Formula, Case, Theory, Remark, Coadsorption energy E_coads of both reactant molecules (negative = bound) [eV]
(101) surface of α-cristobalite SiO2 with a single-silanol density of 4.9 nm⁻², "etch step (*O)3SiF + HCl(g) + H2O(g) → (*O)2SiClF + *OH + H2O(g) (HCl breaking the Si-O back bond, with H2O as the proton's relay), 1.63 nm² cell", RPBE//r²SCAN+rVV10, not checked against measurements; a proton is already shared or passed in the adsorbed state, -0.44